First-principles data

rigid-ion Morse (force field) predicts that the (010) surface of MgZnO2 (C2/m) (7.5 Å film) has a surface energy γ of 2.0 J/m².